DFT results

According to r2SCAN+rVV10, a Co_Si^{0} center in tetragonal Co1 Rh1 Si2 Sr2 [#115] (24-atom cell, μ_i = μ_i(pure element)) has a formation enthalpy of 3.12 eV.